r2SCAN predicts that a tetragonal Pt4Si(111) slab (P4/nmm) has a surface energy of 1.74 J m-2. r2SCAN gives a cubic ordered In0.25Al0.75P(210) slab (P-43m) a surface energy of 1.17 J m-2. r2SCAN gives a hexagonal Al2NiZr6(10-10) slab (P-62m) (spin-paired calculation) a surface energy of 1.94 J m-2. r2SCAN gives a hexagonal ZnSrOSe(20-21) slab (P63mc) a surface energy of 0.67 J m-2.